Computed values

3R-NbSe2 by PBE+D3(BJ) → density of states within about 0.2 eV of the Fermi energy 0.870 states/eV per atom, average electron speed at the Fermi level 2.617 10⁵ m/s
HfVS4 (P2/m, monoclinic) by PBE+D3(BJ) → density of states within about 0.2 eV of the Fermi energy 0.461 states/eV per atom, spin polarization near EF 87.21 %, maximum atom-resolved spin moment 1.021 Bohr magnetons